Calculated properties

| compound | space group | method | calculated band gap [eV] |
|---|---|---|---|
| hexagonal Ag1 Gd1 Pb1 | P6<sub>3</sub>/mmc | DFT-PBE | 0.00 |